La3YAl4S12 in Pm was studied in DFT-PBEsol (remark: without LO-TO splitting), where its ω_max(Γ) equals 374 cm⁻¹.

PbMg4TeS2Se2 in Cm was studied in DFT-PBEsol, where its S–neighbour distance averaged over the 6 closest atoms equals 2.745 Å and its Te–neighbour distance averaged over the 6 closest atoms equals 3.002 Å.